Calculated properties

When the neutral point defect Sn_i in CaSn2S5 (space group Pmmn) (32-atom cell, from the pure elements) is calculated with r2SCAN+rVV10 (remark: doubtful: it includes the strain energy of another functional's geometry), the E_f is 0.05 eV.

When a neutral H interstitial in Ba4Bi2O (space group P21/m) (28-atom cell) is calculated with DFT-HSE06, the calculated widest band gap in the vicinity of the Fermi level is 1.033 eV and the calculated gap between the highest occupied and lowest unoccupied levels is 0.000 eV.

We ran DFT-r2SCAN on the (11-20) surface plane of Mn2AsSb (space group P-6m2) (5.6 Å film) and found that its γ_surf is 0.99 J/m^2.

We ran DFT-r2SCAN on the point defect K_Cs in Cs2ZrBr5I (space group I4mm) (1 in 8) and found that its substitutional energy is 0.51 eV.

We ran DFT-PBEsol on a (110) film of SnAs (about 12 Å thick, with Al for the outermost Sn) and found that its average distance from each atom to its closest neighbor is 2.654 Å, its vertical distance between the top and bottom atoms is 10.01 Å and its substituent–host nearest-neighbor distance in the film is 2.496 Å.

We ran r2SCAN+D3(BJ) on a nanosheet of Bi2Sb4SeTe8 (space group Cm) (2 layers) (remark: doubtful) and found that its EA is 4.24 eV.

We ran DFT-PBEsol on the neutral point defect La_i in La2Cu6P3 (space group P31m) (33-atom cell, from the pure elements) and found that its E_f is 3.69 eV.

When a (10-10) film of Na3Sr3Sb2Bi (about 14 Å thick (on the ordered crystal's own axes), with Ca for the outermost Sr) is calculated with DFT-HSE06, the calculated energy gap is 1.02 eV.

We ran DFT-HSE06 on the neutral point defect Zn_Ti (site 3 of 3) in Ti5Ir6Zn (space group C2/m) (24-atom cell, from the pure elements) (remark: doubtful: it includes the strain energy of another functional's geometry) and found that its E_f is 0.08 eV.

We ran DFT-HSE06 on the neutral point defect V_Nb in ZrNbAl4 (space group F-43m) (24-atom cell, from the pure elements) (remark: doubtful: it includes the strain energy of another functional's geometry) and found that its E_f is 3.05 eV.

When HfNb2WN4 (space group P-6m2) is calculated with DFT-PBEsol, the mean density of states in a window of roughly ±0.4 eV centred on EF is 0.346 states/eV per atom.

We ran r2SCAN+rVV10 on NiAgCu2In8 (space group C222) and found that its mean density of states in a window of roughly ±0.4 eV centred on EF is 0.373 states/eV per atom.

We ran DFT (LDA) on the point defect Bi_Sb in In2Al2As3Sb (space group P3m1) (1 in 4) and found that its calculated gap between the highest occupied and lowest unoccupied levels is 0.000 eV.

When the neutral point defect Vac_V in Zr2Ti2VC5 (space group R-3m) (40-atom cell, from the pure elements) is calculated with vdW-DF3-opt1 (remark: doubtful: it includes the strain energy of another functional's geometry), the E_f is 6.84 eV.

We ran PET-MAD-S 1.6+D3(BJ) (machine-learned potential) on the point defect Cd_Cu in CuInTe2 (space group I-42d) (1 in 8) and found that its substitutional energy is -0.36 eV.

When the point defect In_Ag (6-fold site) in Zr3Ag3S8 (space group R-3m) (1 in 6) is calculated with DFT-HSE06, the substitutional energy is -3.15 eV.

We ran rev-vdW-DF2 on MgCdPt4Ga2 (space group Cmmm) and found that its mean density of states in a window of roughly ±0.4 eV centred on EF is 0.289 states/eV per atom.

When the point defect Lu_Sc (8-fold site) in Sc3PtNi2 (space group P4/mmm) (1 in 12) is calculated with DFT (LDA), the mean density of states in a window of roughly ±0.4 eV centred on EF is 0.673 states/eV per atom.

When RhPd5 (space group P4/mmm) is calculated with DFT (LDA), the calculated energy gap is 0.00 eV.

When the point defect Bi_Lu in M-type LuTaO4 (space group C2/c) (1 in 4) is calculated with AM05 (remark: doubtful: it includes the strain energy of another functional's geometry), the substitutional energy is 6.19 eV.

We ran DFT-r2SCAN on Cs8LiNi11S16 (space group Amm2) and found that its highest spin magnetic moment among all atomic sites is 0.280 μB.

When the (100) surface of PtAuCuIn (space group I-4m2) (8.0 Å film) is calculated with DFT-PBEsol, the mean density of states in a window of roughly ±0.2 eV centred on EF is 0.372 states/eV per atom.

We ran DFT (LDA) on the (110) surface plane of Y5InAl4 (space group P4/mmm) (7.6 Å film) (remark: doubtful: it includes the strain energy of another functional's geometry) and found that its γ_surf is 1.36 J/m^2.

When the (11-20) surface plane of Ba2Ga3Si (space group P-6m2) (6.5 Å film) is calculated with DFT-PBEsol, the E_vac − EF is 3.19 eV.